Formula & Case & Functional & Remark & Result \\
\hline
a-Al$_{2}$O$_{3}$ functionalized with OH at 7.2 groups/nm² & Cl atom (bonded to Al of the surface) of reacted HCl (split into Cl (on Al) and H (on O)), coverage 0.90 per nm² & PBEsol ΔSCF on r2SCAN+rVV10 geometries & not checked against measurements; one small patch, and a learned potential made the glass; the surface is metastable, as it has a lower form; other products may be lower & Cl 2p3/2 binding energy minus that of Cl bonded to H in gaseous HCl -3.32 eV \\
(0001) face of ruthenium with 25% of its hcp hollows filled by oxygen in a 2×2 superstructure & Cl atom (bonded to Mo; one of 2 alike) of intact adsorbed MoOCl4, coverage 0.99 per nm² & r2SCAN ΔSCF on r2SCAN+rVV10 geometries & not checked against measurements; at best metastable, as a reacted form is lower & BE(Cl 2p3/2) + Φ(adsorbate-free surface) − BE(Cl 2p3/2, Cl bonded to Mo in MoOCl$_{4}$ gas) -3.08 eV; initial-state contribution to the Cl 2p3/2 core-level shift relative to Cl bonded to Mo in gas-phase MoOCl$_{4}$, with the work function of the adsorbate-free surface added -1.11 eV; final-state relaxation contribution to the Cl 2p3/2 chemical shift from chlorine bonded to molybdenum in the free MoOCl$_{4}$ molecule, vacuum-referenced by adding the adsorbate-free surface's work function -1.97 eV \\
TiN(111) slab capped by a complete O plane in place of the next N plane, with one O–H bond per three capping O atoms & Cl atom (bonded to Mo; accepting an H bond from O; one of 3 alike) of intact adsorbed MoCl5, coverage 1.08 per nm² & PBEsol ΔSCF on r2SCAN+rVV10 geometries & not checked against measurements; an idealized termination; may be in another magnetic state; a bond of the surface opens & BE(Cl 2p3/2) + Φ(adsorbate-free surface) − BE(Cl 2p3/2, Cl bonded to H in HCl gas) -6.13 eV \\
clean RuAl(110) & Cl atom (in Cl2Si; bonded to Si; one of 2 alike) of reacted SiHCl3 (split into Cl2Si (on Ru), H (on Ru) and Cl (on Al and Ru)), coverage 1.00 per nm² & PBEsol ΔSCF on r2SCAN+rVV10 geometries & not checked against measurements; other products may be lower & BE(Cl 2p3/2) + Φ(adsorbate-free surface) − BE(Cl 2p3/2, Cl bonded to Si in SiHCl$_{3}$ gas) -3.19 eV \\